{"compound": "Mg3Cu8Ag", "space_group": "P3m1", "method": "r2SCAN", "permittivity at 633 nm (ε1)": -15, "permittivity at 633 nm (ε2)": 8.3}
{"compound": "FePt2Al4", "space_group": "R-3m", "method": "r2SCAN", "mean Bader basin volume (Fe) [Å³]": 13.9, "mean Bader basin volume (Pt) [Å³]": 33.2, "mean Bader basin volume (Al) [Å³]": 6.1}